DFT results

According to HSE, triclinic C₂₆H₂₇NO₄ in P1 has a calculated band gap of 4.5 eV.